Computed values

Calculations on a free-standing (001) film of 6 cation layers cut from polar orthorhombic (Pca21) Hf0.5Zr0.5O2 (polar axis c, Hf and Zr in alternate planes, with 1 × (O replaced by NH) on each face per 26 Å² cell, faces named by its polarization as cut) with HSE06 on r²SCAN+rVV10 geometries (remark: not checked against measurements; the film left that phase as it relaxed, and what it became depends on the search) yield an excess energy normalised to surface area, averaged over both sides, taking the crystal and free NH3 and H2O at 0 K as zero of 1.974 J/m² and an E − E_ref (ref.: bulk monoclinic P21/c with isolated NH3 and H2O at 0 K) of 610.1 meV per cation.